DFT results

According to DFT-LDA, Sn2CdPbTe2Se2 (space group No. 47) (remark: doubtful: the cell and its end members may not have kept one structure) has an energy relative to the composition-weighted average of PbCdSn2Se4 and PbCdSn2Te4 in their Pmmm forms of 44.15 meV per atom.